DFT results

Crystal; Symmetry; System; Method; Net spin on the atom (in its Voronoi cell) [electrons]
monoclinic hafnium oxide; P2_1/c, No. 14; pair made of an indium dopant on a hafnium site and a tantalum dopant on a hafnium site, charge -1, spin 1/2, about C1 symmetry, nucleus: O with 1 Hf at 2.01 Å, 1 Ta at 2.01 Å and 1 In at 2.24 Å, 2.01 Å from the atom with the most spin; r²SCAN on HSE06 geometries; 0.031